[transition-state theory on optB88-vdW//r2SCAN+rVV10] bare W(110) slab, (cyclopentadienyl)tris(dimethylamido)hafnium adsorbed on a full inhibitor layer of isopropanol (bound by iPrOH → C3H7O* + ½ H2; 4.0 per nm²), surface cell area 1.48 nm², p = 10 Pa (remark: not checked against measurements; with estimated vibrations): log10 of the equilibrium fractional coverage by the intact molecule at 250 °C, ignoring reactions = -6.9
[transition-state theory on HSE06-D3(BJ)//r2SCAN+rVV10] amorphous SiO2 with 4.1 OH per nm², MoCl5 adsorbed on a full inhibitor layer of tris(dimethylamino)(methyl)silane (bound by SiMe(NMe2)3 + H* → SiC5H15N2* + C2H7N; 1.4 per nm²), 1.45 nm² cell, gas at 10 Pa (remark: not checked against measurements; its electronic state is in doubt; one patch of a glass that a learned potential made; the adsorbed precursor is ionized, so this holds only at about one per cell; the slab has a lower form; with estimated vibrations): log10 of the equilibrium fractional coverage by the intact molecule at 400 °C, ignoring reactions = -8.1
[transition-state theory on optB88-vdW//r2SCAN+rVV10] bare TiN(100), bis(tert-butylimido)bis(dimethylamido)molybdenum adsorbed on a full inhibitor layer of butanethiol (bound by BuSH → C4H9S* + ½ H2; 5.6 per nm²), less one molecule per cell,, 1.78 nm² cell, gas at 10 Pa (remark: not checked against measurements; its electronic state is in doubt; the reference layer relaxed to a lower form; with estimated vibrations): log10 of the equilibrium fractional coverage by the intact molecule at 250 °C, ignoring reactions = -7.2
[transition-state theory on optB88-vdW//r2SCAN+rVV10] bare Ru(0001), RuO4 adsorbed on a full inhibitor layer of hexanethiol (bound by HexSH → C6H13S* + ½ H2; 5.7 per nm²), 1.57 nm² cell, gas at 10 Pa (remark: not checked against measurements; each molecule is taken to wait as the bound ion; the adsorbed precursor is ionized, so this holds only at about one per cell; with estimated vibrations): log10 of the equilibrium fractional coverage by the intact molecule at 250 °C, ignoring reactions = -1.5